First-principles data

gaseous Ni(acac)2, acac: acetylacetonate by PBE0-D3(BJ) (remark: a ground state's spin is unsure) → energy of the triplet relative to the broken-symmetry singlet 0.8 kJ/mol